First-principles data

Compound, Theory, Al-H distance in the transition state (breaking bond) [Å], Magnitude of the transition state's imaginary frequency (rigid slab) [cm-1], Net Bader charge on the adsorbate in the transition state [e], Zero-point correction to the forward barrier [eV]
the reaction AlH(CH3)Br* → Al(CH3)Br* + H* on Al-terminated Al3Ta(110), rev-vdW-DF2, 2.58, 350, -1.02, -0.06